Computed values

When LiCd(10-10) surface [R-3m, rhombohedral] (t_film = 4.3 Å) is calculated with PBEsol, the surface energy is 0.67 J m-2.

When CoCu2(0001) surface [P-3m1, trigonal] (t_film = 12.7 Å) is calculated with PET-OMat-S (machine-learned potential), the surface energy is 1.50 J m-2.

When the (010) surface of CuAl7 [Cmmm] (5.8 Å film) is calculated with MACE-MPA-0 (machine-learned potential), the surface energy is 0.84 J m-2.

When SnSiO4(010) surface [P21/c, monoclinic] (t_film = 9.1 Å) is calculated with RPBE+D3 (remark: doubtful: it includes the strain energy of another functional's geometry), the surface energy is 1.16 J m-2.

We ran PBE on TiNbCN(110) surface [P4/mmm, tetragonal] (t_film = 4.4 Å) and found that its surface energy is 1.42 J m-2.

When LaMnSi2(001) surface [Cmcm, orthorhombic] (t_film = 4.0 Å) is calculated with PBE, the surface energy is 1.35 J m-2.

When Ga2Al3P2As3(100) surface [Imm2, orthorhombic] (t_film = 4.0 Å) is calculated with PBEsol (remark: doubtful: it includes the strain energy of another functional's geometry), the surface energy is 0.72 J m-2.

When CsRbF2(11-20) surface [R-3m, rhombohedral] (t_film = 8.4 Å) is calculated with WC (remark: doubtful: it includes the strain energy of another functional's geometry), the surface energy is 0.26 J m-2.

When rutile IrO2(001) surface (t_film = 7.9 Å) is calculated with PBEsol, the surface energy is 2.83 J m-2.

When Nb2O5(010) surface [Pmmn, orthorhombic] (t_film = 19.3 Å) is calculated with PBEsol, the surface energy is 0.72 J m-2.

We ran PBEsol on CoAg(11-20) surface [P-6m2, hexagonal] (t_film = 9.3 Å) and found that its surface energy is 1.16 J m-2.

When SiO2(100) surface [Pna21, orthorhombic] (t_film = 10.2 Å) is calculated with rigid-ion Morse (force field) (remark: doubtful), the surface energy is 1.85 J m-2. Experiment gives SiO2 (phase not stated) a mean surface energy of 0.2577 J/m² (powder, filler surface in air, sum of dispersion and polar components, gravimetric wetting measurement).

When IrNiGeSi(010) surface [Pmc21, orthorhombic] (t_film = 5.9 Å) is calculated with PET-OMat-S (machine-learned potential), the surface energy is 2.30 J m-2.

We ran revPBE+D3(BJ) on WZ GaAs(10-10) surface (t_film = 6.9 Å) (remark: doubtful: it includes the strain energy of another functional's geometry) and found that its surface energy is 0.83 J m-2. In the lab, GaAs (F-43m) shows a surface energy of 0.87 J/m² ((110) face, fracture energy, fracture experiments).

We ran PET-OMAD-S (machine-learned potential) on Mg2ZnO3(001) surface [Immm, orthorhombic] (t_film = 4.5 Å) and found that its surface energy is 2.32 J m-2.

We ran PBE+D3(BJ) on Li4CdP2(11-20) surface [R-3m, rhombohedral] (t_film = 8.7 Å) (remark: doubtful: it includes the strain energy of another functional's geometry) and found that its surface energy is 0.71 J m-2.

When ZnGeN2(11-20) surface [P3m1, trigonal] (t_film = 8.0 Å) is calculated with PBEsol (remark: doubtful: it includes the strain energy of another functional's geometry), the surface energy is 1.24 J m-2.

We ran PET-OMAD-S (machine-learned potential) on body-centered cubic Nb(111) surface (t_film = 6.7 Å) and found that its surface energy is 2.47 J m-2. In experiments on Nb (Im-3m), the mean surface energy is 2.21 J/m² (at melting point, in vacuum, zero creep).

We ran PBEsol on FePtGa2(110) surface [P4/mmm, tetragonal] (t_film = 10.5 Å) (remark: doubtful) and found that its surface energy is 1.42 J m-2.

When PtPdGeSi(010) surface [P21/m, monoclinic] (t_film = 7.2 Å) is calculated with PET-MAD-S 1.6 (machine-learned potential), the surface energy is 1.34 J m-2.

When the (100) surface of Pb5S2Se3 [I4/mmm] (8.5 Å film) is calculated with MACE-MPA-0 (machine-learned potential), the surface energy is 0.21 J m-2.

We ran PBE on the (110) surface of ScNbSi4 [F222] (4.2 Å film) (remark: doubtful: it includes the strain energy of another functional's geometry) and found that its surface energy is 1.51 J m-2.

We ran PBEsol on the (100) surface of Si2CGe [Pmn21] (4.9 Å film) and found that its surface energy is 1.14 J m-2.

When the (010) surface of TaNb2C3 [Immm] (6.7 Å film) is calculated with SevenNet-l3i5 (machine-learned potential), the surface energy is 1.73 J m-2.